{"compound": "an adlayer of dmbd on Al/Ru-terminated RuAl(110)", "system": "1.01 nm² cell, dmbd: 2,3-dimethylbutadiene", "method": "rev-vdW-DF2", "remark": "not checked against measurements; a forced packing, past saturation", "average adsorption energy per adsorbate at a coverage of 3.9 nm⁻² (negative if bound) [eV]": -0.80}